First-principles data

crystal & case & functional & remark & result \\
\hline
Σ19 (331)[1-10] symmetric tilt grain boundary in bcc Nb & - & r2SCAN + Landauer transport & this method missed its lab check & specific resistance 0.627 fΩ m²; mean electron reflection probability 53.9 %; Landauer conductance per area 0.8600 ×10¹⁵ S/m² \\
bcc Mo(110) / D022 Al3V(112) junction & listed from the bottom up, matched at 11:3 surface cells, strained by up to 0.7%, each crystal's close-packed rows turned from the last one's by 18° & r2SCAN + Landauer transport & this method missed its lab check on sharp joins of pure metals; an idealized interface; sensitive to the cell, as the crystal has few channels & specific resistance 12.4 fΩ m²; mean electron reflection probability (incident from the lower Mo) 95.4 %; mean electron reflection probability (incident from the upper Al3V) 35.4 %; Landauer conductance per area 0.05285 ×10¹⁵ S/m² \\
twin boundary on (012) in C54 TiSi$_{2}$ & with a the shortest axis and c the longest & LAK + Landauer transport & the same calculation in r2SCAN missed its lab check on pure metals' clean boundaries & specific resistance 2.47 fΩ m²; mean electron reflection probability 59.2 %; Landauer conductance per area 0.2399 ×10¹⁵ S/m² \\
the asymmetric 48.2° grain boundary (5 -7 1)/(-1 -1 1) (Σ15) in fcc Al & - & LAK + Landauer transport & the same calculation in r2SCAN missed its lab check & specific resistance 0.364 fΩ m²; mean electron reflection probability (incident from the (5 -7 1) grain) 32.5 %; mean electron reflection probability (incident from the (-1 -1 1) grain) 33.7 %; Landauer conductance per area 0.9085 ×10¹⁵ S/m² \\